At the r2SCAN+rVV10 level, SnI2 (R-3m, No. 166) shows a ΔH_f of -0.80 eV/atom. As measured, SnI2 (C2/m) has a formation enthalpy of -34.4 kcal/mol (298 K).
At the MACE-MPA-0 (machine-learned potential) level, cubic Y2O3 (Ia-3) shows a ΔH_f of -3.71 eV/atom. As measured, it has a formation enthalpy of -1900 kJ/mol (298 K).
According to PET-OMat-S (machine-learned potential), SnGeSi2P4 (I-4, No. 82) has a ΔH_f of 0.07 eV/atom.
According to r2SCAN, rock-salt NbC (Fm-3m) (remark: doubtful: it includes the strain energy of another functional's geometry) has a ΔH_f of -0.70 eV/atom. Experiment gives it a formation enthalpy of -140 kJ/mol, or -0.73 eV/atom (NaCl-type).